DFT results

We ran an optimally tuned hybrid (PBE-based) on chalcopyrite silver gallium diselenide and found that its tuned fraction of short-range exact exchange is 30.8 % and its Wannier function spread (tuning orbital) is 2.44 Å². When CaGe2O5 (P-1) is calculated with an optimally tuned hybrid (PBE-based), the tuned fraction of short-range exact exchange is 27.7 % and the Wannier function spread (tuning orbital) is 0.88 Å². When Sr2SeBr2 (P-3m1) is calculated with an optimally tuned hybrid (PBE-based), the tuned fraction of short-range exact exchange is 39.8 % and the Wannier function spread (tuning orbital) is 2.48 Å². When CuCd2InS4 (I-4) is calculated with an optimally tuned hybrid (PBE-based), the tuned fraction of short-range exact exchange is 26.6 % and the Wannier function spread (tuning orbital) is 0.73 Å². We ran an optimally tuned hybrid (PBE-based) on Rb2Sn2(NH3) (P21/c) and found that its tuned fraction of short-range exact exchange is 33.8 % and its Wannier function spread (tuning orbital) is 6.91 Å². We ran an optimally tuned hybrid (PBE-based) on GeSeS (P21/c) and found that its tuned fraction of short-range exact exchange is 31.7 % and its Wannier function spread (tuning orbital) is 2.34 Å². When Lu6In5SbO18 (Cm) is calculated with an optimally tuned hybrid (PBE-based), the tuned fraction of short-range exact exchange is 24.2 % and the Wannier function spread (tuning orbital) is 8.68 Å². We ran an optimally tuned hybrid (PBE-based) on TlSe-type thallium indium selenide and found that its tuned fraction of short-range exact exchange is 26.3 % and its Wannier function spread (tuning orbital) is 3.32 Å². When GaAlSb2 (P-4m2) is calculated with an optimally tuned hybrid (PBE-based), the tuned fraction of short-range exact exchange is 27.2 % and the Wannier function spread (tuning orbital) is 3.92 Å². We ran an optimally tuned hybrid (PBE-based) on KZn(CO3)F (P-6c2) and found that its tuned fraction of short-range exact exchange is 35.5 % and its Wannier function spread (tuning orbital) is 1.58 Å². We ran an optimally tuned hybrid (PBE-based) on SrMg2V2O8 (I41cd) and found that its tuned fraction of short-range exact exchange is 23.4 % and its Wannier function spread (tuning orbital) is 1.11 Å². We ran an optimally tuned hybrid (PBE-based) on copper(I) tetracyanoborate (CuBC4N4) (P-43m) and found that its tuned fraction of short-range exact exchange is 24.9 % and its Wannier function spread (tuning orbital) is 1.68 Å². We ran an optimally tuned hybrid (PBE-based) on defect chalcopyrite zinc gallium sulfide and found that its tuned fraction of short-range exact exchange is 29.2 % and its Wannier function spread (tuning orbital) is 2.02 Å². We ran an optimally tuned hybrid (PBE-based) on digallium tritelluride (Ga2Te3) (Cc) and found that its tuned fraction of short-range exact exchange is 30.7 % and its Wannier function spread (tuning orbital) is 3.38 Å². When NaInTe2 (I4/mcm) is calculated with an optimally tuned hybrid (PBE-based), the tuned fraction of short-range exact exchange is 31.0 % and the Wannier function spread (tuning orbital) is 3.00 Å². We ran an optimally tuned hybrid (PBE-based) on Ag2SiP2 (I-42d) and found that its tuned fraction of short-range exact exchange is 19.5 % and its Wannier function spread (tuning orbital) is 3.28 Å².